At the PBEsol level, a Na₂HgSe₂(100) slab in #139 (d_slab = 10.6 Å) shows a calculated minimum vertical band gap of 0.283 eV.

According to GFN1-xTB (tight binding), a bismuth substitutional on molybdenum (Bi_Mo) (site 2 of 3) in TiMo₃S₂Se₆ in #156 (sublattice concentration 1/12) (remark: doubtful: it relaxed to a cell whose proportions differ from the given one's by over 8%) has a N(E) within ~0.4 eV of E_F of 0.410 states/eV per atom.

At the HSE06 level, a tin substitutional on gallium (Sn_Ga) in CsGaH₄ in #62 (doped with 12.5% tin) shows a calculated maximum gap around the Fermi energy of 2.663 eV, a calculated energy of the lowest unoccupied state relative to the highest occupied state of 1.635 eV, a total spin moment per cell of 1 μB and a largest single-site spin moment (m_max) of 0.212 μB.

At the r2SCAN level, a neutral nitrogen monovacancy (V_N) (site 2 of 5) in ordered Hf₀.₆Zr₀.₂Ti₀.₂N in #160 (40-atom supercell, elemental reference states) shows a formation energy of 3.57 eV.

According to HSE12, a PtNiF₂(11-20) slab in #166 (d_slab = 7.0 Å) has a largest single-site spin moment (m_max) of 1.798 μB.

According to HISS, a thin (100)-oriented layer of Li₅CuO₄ (thickness t ≈ 10 Å (ordered-cell indices), Na substitution at the outermost Li sites) has an ionisation energy of 3.29 eV.

According to HISS, a TaMoO₄(100) slab in #65 (d_slab = 13.9 Å) (remark: doubtful: it includes the strain energy of another functional's geometry) has a surface energy per unit area of 0.79 J m⁻².

At the PET-OMat-S (machine-learned potential) level, Hf5Zr3S4 in Cm shows an isotropic aggregate V_S of 2.600 km s⁻¹ and a Debye temperature from elastic wave velocities of 319.0 K.

At the PET-OMat-S (machine-learned potential) level, a manganese substitutional on chromium (Mn_Cr) in Hf₂CrN₃ in #164 (sublattice concentration 1/8) shows a substitutional energy of 0.40 eV.

According to PBEsol, an InTeS₂(10-10) slab in #166 (d_slab = 6.5 Å) (remark: doubtful) has a N(E) within ~0.2 eV of E_F of 0.286 states/eV per atom.

At the PBEsol level, ordered CdS₀.₅Se₀.₅ in #122 shows an elastic stiffness coefficient c44 of 24.13 GPa, a Poisson's ratio (Voigt–Reuss–Hill average) of 0.369, a polycrystalline longitudinal elastic wave velocity v_l of 3.866 km s⁻¹, an isotropic aggregate V_S of 1.762 km s⁻¹ and a Debye temperature from elastic wave velocities of 198.5 K.

According to r2SCAN, an YAgS₂(100) slab in #12 (d_slab = 13.0 Å) has an ionisation energy of 5.16 eV.